First-principles data

Calculations on MoSeTe [P3m1] with LDA (remark: doubtful: it includes the strain energy of another functional's geometry) yield an energy difference ΔE with respect to the P-6m2 arrangement having 0% dissimilar-atom pairs of -0.809 meV atom⁻¹.
With PET-OMat-S (machine-learned potential), we obtain for GeSiC2 [Amm2] (remark: doubtful: it includes the strain energy of another functional's geometry) an energy difference ΔE with respect to the P-6m2 arrangement having 0% dissimilar-atom pairs of -18.75 meV atom⁻¹.
Calculations on WSeTe [P-3m1] (P-3m1 order with 0% unlike pairs) with r2SCAN (remark: doubtful: it includes the strain energy of another functional's geometry) yield an energy difference ΔE with respect to the P-6m2 arrangement having 0% dissimilar-atom pairs of 0.180 meV atom⁻¹.